Simulation summary

Calculations on Be2Ti [Fd-3m, #227] (under 9 GPa pressure) with r2SCAN yield a volume of 10 Å3/atom.